Simulation summary

[r2SCAN+rVV10] dehydrated surface of amorphous SiO₂ bearing strained, exposed Si centers and 1.4 free OH groups per square nanometer, reaction O-H* + RuO4 → O-RuO3(OH)*, 1.45 nm² cell (remark: one patch of a glass that a learned potential made; the slab has a lower form): r(H–O) for the bond formed, product structure = 0.97 angstrom, r(Ru–O) for the bond formed, product structure = 2.01 angstrom
[r2SCAN-D4//ωB97X-D3(BJ)] splitting of a free CrO₃ molecule into neutral CrO₂ and O fragments (remark: not checked against measurements; the double hybrid and the other functionals disagree): ΔE_diss(0 K) = 5.01 eV
[ωB97M-V/SMD//B3LYP-D4 with 12 explicit outer waters and a learned potential's vibrations] aqueous conversion of [Cu(C3H2O4)2(H2O)]³⁻ (T-shaped, singlet, ligand bound by 2 carboxyl O) to [Cu(C3H2O4)2(H2O)]³⁻ (tetrahedral, singlet, ligand bound by 3 carboxyl O), ligand, in any protonation state: malonate (remark: not checked against measurements; unsure by about 10 kJ/mol): standard Gibbs energy change (ΔG°, 25 °C) = 28.0 kJ/mol
[r2SCAN+rVV10//rev-vdW-DF2] elementary step CHCH₂OH* + * → CCH₂OH* + H* on Ru(0001) (remark: not checked against measurements): reaction energy at infinite separation of the adsorbed species = -0.55 eV
[r2SCAN meta-GGA] magnesium-doped ZnO, rocksalt phase, doping level 66.7% of cation sites, stress-free, one quasi-random Mg32Zn16O48 cell (remark: the same calculation in r2SCAN+rVV10 missed its lab check): relative energy with respect to the wurtzite phase = -79.7 meV per formula unit
[r2SCAN+rVV10] BI₃ on clean Cu(111), coverage 1.14 per nm², intact (remark: this method missed its lab check; at best metastable, as a reacted form is lower in r2SCAN+rVV10): adsorption energy, defined as E(adsorbate/surface) − E(surface) − E(free adsorbate) = -2.43 eV
[HSE06 on r2SCAN geometries] amorphous Ga2O3, Ga atom (bonded to 5 O; 3.54 Å from the defect) at an O vacancy (charge +2; the missing O was bonded to 3 Ga; nearest metals Ga at 2.1 Å, Ga at 2.4 Å, Ga at 3.0 Å, Ga at 3.2 Å and Ga at 3.5 Å) (remark: such values missed their lab check; a learned potential made the glass; the structure isn't a minimum in HSE06; includes a lasting rearrangement of the glass): ⁷¹Ga quadrupolar coupling constant C_Q = -11.8 MHz
[scalar-relativistic ωB97M-V] an isolated pair of neutral O and Xe atoms, lowest electronic state found, relative to the separate atoms (remark: not checked against measurements): potential energy of interaction with the atoms 0.5 Å apart = 865.8 eV, potential energy of interaction with the atoms 0.6 Å apart = 494.9 eV, potential energy of interaction with the atoms 0.7 Å apart = 302.2 eV, potential energy of interaction with the atoms 0.8 Å apart = 191.0 eV, potential energy of interaction with the atoms 0.9 Å apart = 119.8 eV, potential energy of interaction with the atoms 1 Å apart = 73.11 eV
[TASK] N vacancy near the interface of Si₃N₄ deposited on the polar faces of GaN, 4.0 Å into the amorphous Si3N4 from interface 2, the N face, (000-1), of GaN against Si3N4, at a site bonded to 3 Si (remark: one site in one model; shallow levels aren't counted; the defect moves or rebonds away from this site): stable charge state q at EF = EV (GaN) = 3 e, q(EF = E_CBM), GaN = -1 e
[binary-encounter-Bethe (BEB) theory on Hartree-Fock orbitals with an ωB97M-V threshold] gaseous ReO, name: rhenium monoxide (remark: not checked against measurements; Hartree-Fock's electronic state may differ from DFT's; a ground state's spin is unsure; lacks the spin-orbit correction): rate coefficient for ionization by electron impact (Maxwell–Boltzmann distribution, k_BT_e = 2 eV) = 3.7e-16 m³/s, rate coefficient for ionization by electron impact (Maxwell–Boltzmann distribution, k_BT_e = 3 eV) = 2.3e-15 m³/s, rate coefficient for ionization by electron impact (Maxwell–Boltzmann distribution, k_BT_e = 5 eV) = 1.2e-14 m³/s, rate coefficient for ionization by electron impact (Maxwell–Boltzmann distribution, k_BT_e = 10 eV) = 5.2e-14 m³/s
[r2SCAN meta-GGA] Mo2CoB2 in Immm (remark: not checked against measurements): electron-phonon coupling strength λ = 0.353, transport electron-phonon coupling constant λtr along a = 0.376, transport e-ph coupling strength in the b direction, λtr,b = 0.403, transport electron-phonon coupling strength λtr for current along c = 0.389, logarithmic mean phonon energy, ω_log = 31.5 meV
[CCSD(T)//ωB97X-D3(BJ)] gas-phase dissociation S(OH)(OiPr) → S(OH) + OiPr (remark: not checked against measurements): ΔE_diss(0 K) = 2.86 eV
[HSE06 on r2SCAN geometries] InP (F-43m) with Se on 6.25% of the P sites (1.2×10²¹ cm⁻³), periodic array of neutral dopants, at the undoped r2SCAN+rVV10 lattice, no spin-orbit coupling (remark: this method missed its lab check): Burstein–Moss shift of the undoped host at the same electron concentration in the rigid-band approximation = 1.220 eV, electron effective mass from the plasma frequency (undoped host, rigid bands, same n) = 0.293 m0, unscreened plasma energy of the undoped host in the rigid-band approximation at the same electron concentration = 2.40 eV
[HSE06 ΔSCF on r2SCAN geometries] amorphous In-Zn-O with In:Zn = 1:1, Zn atom (neighbours O at 1.96, 1.97, 2.03, 2.09 and 2.35 Å; nearest metal Zn at 2.95 Å; 2.41 Å from the defect) at interstitial H (charge +1; as a hydroxyl; nearest metals Zn at 2.2 Å, Zn at 2.4 Å, Zn at 2.5 Å, In at 2.6 Å and In at 2.7 Å) (remark: not checked against measurements; a learned potential made the glass; includes a lasting rearrangement of the glass; without the cell's charged background, about 0.2 eV higher per unit of positive charge): XPS chemical shift ΔEb of the Zn 2p level relative to its mean in the defect-free film = -0.22 eV
[PBEsol + Boltzmann transport with a constant mean free path] Rh3Se8 in R-3, r2SCAN structure (remark: not checked against measurements): transverse orbital magnetoresistance ratio averaged over three axes for field times mean free path of 100 T nm = 0.67 %, transverse orbital magnetoresistance ratio averaged over three axes for field times mean free path of 1000 T nm = 31 %, longitudinal Lorentz-force magnetoresistance Δρ/ρ0 (three-axis mean, B × mean free path = 100 T nm) = 0.47 %, longitudinal Lorentz-force magnetoresistance Δρ/ρ0 (three-axis mean, B × mean free path = 1000 T nm) = 14 %
[transition-state theory on r2SCAN+rVV10] W (110), bare, reaction HfCp(NMe2)3 → Hf(C5H5)(NMe2)2* + NMe2* (HfCp(NMe2)3 = (cyclopentadienyl)tris(dimethylamido)hafnium) at a full inhibitor layer of 1,3-dimethylimidazol-2-ylidene (bound by IMe → C5H7N2* + ½ H2; 3.4 per nm²), 1.48 nm² cell, gas at 10 Pa (remark: not checked against measurements; from a constrained structure, not a true saddle; the inhibitors move aside, over an unknown barrier; with estimated vibrations): log10(A / s⁻¹) for the reaction from the adsorbed state at 250 °C = 8.2, log10[k(250 °C)/s⁻¹] for the adsorbed precursor state reacting = -45.1
[RPBE//r2SCAN+rVV10] initially bare Ge(100), with buckled dimers (p(2×2)), after adsorbing 3.1 HCl per nm², removal of one surface atom as GeCl(g), 1.28 nm² cell (remark: not checked against measurements; an upper bound): E_rem, lowest value among the sites found, any ligands sourced from the surface = 3.68 eV
[one-shot HSE06 on r2SCAN+rVV10 orbitals and geometries] substrate-free ZrO₂ film 8 cation layers thick, cut parallel to the (110) plane of the monoclinic P21/c crystal, 2×1 cell, bare (remark: not checked against measurements; the k-mesh can miss a band edge): electron affinity (EA) based on the bulk conduction band edge, averaged over the top and bottom surfaces = 1.50 eV
[PBEsol on r2SCAN geometries] Ta in #229, Co solute (remark: the same calculation in r2SCAN missed its lab check on differences between solutes): activation energy for vacancy-mediated diffusion at equilibrium, referenced to the most stable site = 4.46 eV
[rev-vdW-DF2//r2SCAN+rVV10] amorphous HfO₂ surface with an OH density of 6.7 nm⁻², reaction O-H* + Hf(NMe2)4 → O-Hf(NMe2)3* + HNMe2 (Hf(NMe2)4 = tetrakis(dimethylamido)hafnium) at a full inhibitor layer of benzenethiol (bound by PhSH + OH* → C6H5S* + H2O; 4.2 per nm²), 1.19 nm² cell (remark: not checked against measurements; a surface atom is drawn up, over an unknown barrier; one patch of a glass that a learned potential made; other bonds change too): ΔE_rxn (separated reactants → separated products) = 0.93 eV
[transition-state theory on PBE0-D3(BJ)] the gas-phase reaction Zr(OEt)4 + NH3 → Zr(NH2)(OEt)3 + EtOH (remark: not checked against measurements; the saddle lies below the separated products; the barrier from the reactants' complex may be much higher): log10(k′/s⁻¹), with k′ the pseudo-first-order rate constant at 100 Pa co-reactant and 200 °C = -1.7, log10(k′/s⁻¹), with k′ the pseudo-first-order rate constant at 100 Pa co-reactant and 300 °C = -1.0, log10(k′/s⁻¹), with k′ the pseudo-first-order rate constant at 100 Pa co-reactant and 400 °C = -0.5
[r2SCAN on HSE06 geometries] InGaZnO₄ in #10, platinum atom occupying a gallium lattice site, Ga and Zn ordered in rows, charge +2, spin 1/2, about C1 symmetry, nucleus: Pt with 5 O at 1.85 to 2.03 Å, part of the defect and with the most spin: net spin within the atom's Voronoi cell = 0.412 electrons
[ωB97M-V//ωB97X-D3(BJ)] gaseous W(CO)2⁻, doublet, anion of: dicarbonyltungsten (remark: spin-contaminated): electronic energy difference E(quartet) − E(doublet) = 0.32 eV
[HISS] regular O atom near the interface of amorphous Al2O3 on β-Ga2O3(-201), 1.0 Å into the amorphous Al2O3 from interface 2, total charge +1, reaction: O-H → H on another O, sought towards the channel's middle (remark: one path at one site in one model; not checked against measurements): forward energy barrier = 0.89 eV, backward barrier = 0.61 eV, energy difference between final and initial states, E_f − Ei = 0.28 eV